DFT results

Within RPBE on rescaled r²SCAN geometries, cleavage through a sheet of Si on Ti sites in the (100) plane of TiN (space group Fm-3m) (2.79 Si per nm² or 1 per 4 primitive cells of the plane, neutral cell, cut between atomic planes 2.12 Å apart, with Ti and N outermost on both sides) (remark: not checked against measurements) is found to have a change in the rigid work of separation per Si atom (from the pure crystal's) of -0.07 eV, a peak traction (in rigid separation, estimated at r2SCAN's peak opening) of 27.8 GPa and a relative change in the peak traction (from the pure crystal's, estimated at r2SCAN's peak opening) of 3.4 %.